Compound  Symmetry  Method  Result
Zn6S2TeSe3  P1, #1  PBEsol  volume 22 Å³/atom
BaSrNBr  R3m, #160  vdW-DF2  lowest optical phonon at the zone centre (negative if imaginary) 70.06 cm⁻¹
BaMgTe2  R-3m  LDA  hole mass (harmonic mean over directions) 0.268 m_e; shear modulus (Hill average) 20.85 GPa; Young's modulus (Hill average) 53.92 GPa; elastic constant C11 65.50 GPa; elastic constant C12 30.12 GPa
Cd4Pt2InAl  P-6m2, #187  LDA  formation energy -0.4 eV/atom